DFT results

| formula | space group | system | method | remark | result |
|---|---|---|---|---|---|
| NbPtSi | Pnma | Zn substituting for Pt, 1 in 8 | HISS | - | mean density of states in a window of roughly ±0.4 eV centred on E_F 0.339 states/eV per atom |
| nickel silicide (Ni2Si) | Pmmn, No. 59 | neutral Si-on-Ni antisite (SiNi) (13-fold site), calculated in a cell of 36 atoms | HSE03 | - | mean density of states in a window of roughly ±0.4 eV centred on E_F 0.242 states/eV per atom |
| Sc-Pd-In compound Sc3Pd2In4 | P-6, No. 174 | - | GGA-PBEsol | - | mean density of states in a window of roughly ±0.4 eV centred on E_F 0.433 states/eV per atom |
| Rh-Ni compound Rh3Ni2 | I4/mmm, No. 139 | - | r²SCAN+SOC | - | mean density of states in a window of roughly ±0.4 eV centred on E_F 1.585 states/eV per atom |
| zirconium gallium carbide (Zr5Ga2C3) | C2/m, No. 12 | substitutional Ti on the Zr site (TiZr) (site 1 of 3), 1 out of 15 | r²SCAN | - | mean density of states in a window of roughly ±0.4 eV centred on E_F 0.300 states/eV per atom |
| LaAg2O4 | C2/c | neutral Ag-on-La antisite, 28-atom cell | HSE | doubtful: the run may have ended in a false, metastable or unconverged electronic or spin state | mean density of states in a window of roughly ±0.4 eV centred on E_F 0.255 states/eV per atom |
| Ta-Al compound Ta2Al | I4_1/amd, No. 141 | neutral N interstitial (N_i), calculated in a cell of 24 atoms | HSE | - | mean density of states in a window of roughly ±0.4 eV centred on E_F 0.362 states/eV per atom |
| 4Hc-TaSe2 | - | substitutional Ti on the Ta site (TiTa) (site 1 of 2), 1 out of 16 | HSE06+D3(BJ) | doubtful: the cells may differ in a second way, such as a distortion that only some of them made, so their differences needn't come from the stated change | mean density of states in a window of roughly ±0.4 eV centred on E_F 0.438 states/eV per atom |
| Pt5S5Se3Te2 | P3m1, No. 156 | neutral Pt-on-Se antisite (PtSe) (site 2 of 3), calculated in a cell of 45 atoms | SCAN+rVV10 | - | mean density of states in a window of roughly ±0.4 eV centred on E_F 0.256 states/eV per atom |
| Ta-Pt-In compound Ta2Pt9In | P4/mmm, No. 123 | substitutional Mo on the Ta site (MoTa), 1 out of 4 | GGA-PBEsol | - | mean density of states in a window of roughly ±0.4 eV centred on E_F 0.607 states/eV per atom; spin polarization near the Fermi level 12.17 %; total spin moment per cell 2.034 μ_B; maximum local spin moment 1.145 μ_B |
| Zr-Mo-Pd-Rh compound Zr18Mo6PdRh11 | P-31m, No. 162 | - | r²SCAN | - | mean density of states in a window of roughly ±0.4 eV centred on E_F 0.554 states/eV per atom |
| Ir-Sn compound IrSn | P-3m1, No. 164 | substitutional Pb on the Ir site (PbIr), 1 out of 18 | r²SCAN | - | mean density of states in a window of roughly ±0.4 eV centred on E_F 0.405 states/eV per atom |
| TaNbCN | P6_3mc, No. 186 | neutral vacancy on the C sublattice (VC), calculated in a cell of 32 atoms | optB88-vdW | - | mean density of states in a window of roughly ±0.4 eV centred on E_F 0.328 states/eV per atom |
| Pu-Al compound PuAl3 | Pm-3m, No. 221 | neutral native Al interstitial (Al_i), calculated in a cell of 32 atoms | DFT-LDA | - | mean density of states in a window of roughly ±0.4 eV centred on E_F 1.213 states/eV per atom; total spin moment per cell 0.000 μ_B; maximum local spin moment 4.771 μ_B |
| La-Co compound LaCo2 | Fd-3m, No. 227 | substitutional Rh on the Co site (RhCo), x_Rh = 6.25% | r²SCAN | - | mean density of states in a window of roughly ±0.4 eV centred on E_F 0.902 states/eV per atom; spin polarization near the Fermi level -50.53 %; total spin moment per cell 12.66 μ_B; maximum local spin moment 1.292 μ_B |
| TaSn2 | I4/mcm | neutral Ta vacancy, 24-atom cell | r²SCAN+rVV10 | - | mean density of states in a window of roughly ±0.4 eV centred on E_F 0.566 states/eV per atom |
| lanthanum palladium phosphide (La2Pd5P2) | P4/mmm, No. 123 | neutral C interstitial (C_i), calculated in a cell of 36 atoms | HISS | - | mean density of states in a window of roughly ±0.4 eV centred on E_F 0.239 states/eV per atom |
| titanium iron silicide (TiFeSi) | Pnma, No. 62 | neutral vacancy on the Fe sublattice (VFe), calculated in a cell of 24 atoms | r²SCAN | - | mean density of states in a window of roughly ±0.4 eV centred on E_F 0.541 states/eV per atom |
| Mn2Zr2CGe2 | I4/mmm | - | r²SCAN | - | mean density of states in a window of roughly ±0.4 eV centred on E_F 0.449 states/eV per atom; spin polarization near the Fermi level -10.50 %; maximum local spin moment 3.038 μ_B |
| Mo-Al compound MoAl2 | Cmcm, No. 63 | - | HISS | - | mean density of states in a window of roughly ±0.4 eV centred on E_F 0.187 states/eV per atom |
| Hf2Mn3Ge | R-3m | neutral Mn vacancy, 24-atom cell | r²SCAN | - | mean density of states in a window of roughly ±0.4 eV centred on E_F 0.848 states/eV per atom; spin polarization near the Fermi level -34.73 %; total spin moment per cell 26.32 μ_B; maximum local spin moment 3.364 μ_B |
| barium aluminum silicide (BaAl2Si2) | I4/mmm, No. 139 | neutral vacancy on the Al sublattice (VAl), calculated in a cell of 25 atoms | HSE | - | mean density of states in a window of roughly ±0.4 eV centred on E_F 0.302 states/eV per atom |
| HfAlC2 | P4/mmm | neutral C vacancy (next to 4 Al and 2 Hf), 32-atom cell | r²SCAN+SOC | - | mean density of states in a window of roughly ±0.4 eV centred on E_F 0.346 states/eV per atom |
| Hf-Mo-Fe compound HfMoFe4 | F-43m, No. 216 | substitutional Sc on the Hf site (ScHf), 1 out of 4 | r²SCAN | - | mean density of states in a window of roughly ±0.4 eV centred on E_F 0.803 states/eV per atom; spin polarization near the Fermi level 36.26 %; maximum local spin moment 2.588 μ_B |
| Cr-Rh compound Cr8Rh | I4/mmm, No. 139 | neutral vacancy on the Cr sublattice (VCr) (8-fold site), calculated in a cell of 27 atoms | HSE | - | mean density of states in a window of roughly ±0.4 eV centred on E_F 0.609 states/eV per atom |
| molybdenum rhenium sulfide (Mo3Re2S10) | Cm, No. 8 | neutral vacancy on the Mo sublattice (VMo) (site 2 of 3), calculated in a cell of 30 atoms | rev-vdW-DF2 | doubtful: the average over energy may be far from the value at the Fermi level itself, and can even change the other way | mean density of states in a window of roughly ±0.4 eV centred on E_F 0.195 states/eV per atom |
| Ti2Ga | I4/mmm | Sn substituting for Ga, 1 in 9 | GGA-PBEsol | - | mean density of states in a window of roughly ±0.4 eV centred on E_F 0.909 states/eV per atom |
| ruthenium boride (Ru7B3) | P6_3mc, No. 186 | - | GGA-PBEsol | - | mean density of states in a window of roughly ±0.4 eV centred on E_F 0.855 states/eV per atom |
| rock-salt HfN | - | substitutional Zr on the Hf site (ZrHf), 1 out of 27 | r²SCAN-L | - | mean density of states in a window of roughly ±0.4 eV centred on E_F 0.293 states/eV per atom |
| Mo-Pt compound Mo5Pt4 | I4/mmm, No. 139 | - | HSE | - | mean density of states in a window of roughly ±0.4 eV centred on E_F 0.636 states/eV per atom |
| Sc6Te5BrS6 | P-1, No. 2 | long dopant–dopant distance | HSE | - | mean density of states in a window of roughly ±0.4 eV centred on E_F 0.206 states/eV per atom |
| Hf5ZrC3N3 | P3m1 | - | GGA-PBEsol | - | mean density of states in a window of roughly ±0.4 eV centred on E_F 0.222 states/eV per atom |